Simulation summary

TaCo2 (space group Fd-3m)
functional: HSE
calculated energy gap: 0.0 eV

Li$_{2}$YScTe$_{4}$ (space group P2/m)
functional: HSE
calculated energy gap: 1.3 eV

tetragonal perovskite barium titanate, +2.4% [110] uniaxial strain, lateral dimensions fixed
functional: HSE
calculated energy gap: 3.1 eV
expt.: BaTiO3 (P4mm): band gap 3.3 eV (n-type)

infinite-layer CaCuO$_{2}$, strained +3.6% in shear between [001] and [100]
functional: HSE
calculated energy gap: 0.0 eV
expt.: unstrained CaCuO2 (P4/mmm): band gap 1.5 eV

trigonal Cr$_{5}$S$_{6}$
functional: HSE
remark: not the ground state
calculated energy gap: 0.0 eV

C15 NbCo$_{2}$ (space group Fd-3m)
functional: HSE12
calculated energy gap: 0.0 eV
expt.: band gap 0 eV (MgCu2 type, a metal, no gap)

TaNbCr$_{4}$Mo$_{2}$ (space group P-4m2)
functional: OFR2
calculated energy gap: 0.0 eV

LiCuAg$_{3}$Zn$_{4}$ (space group Imm2), (010) plane strained biaxially by +1.5%
functional: optB88-vdW
calculated energy gap: 0.0 eV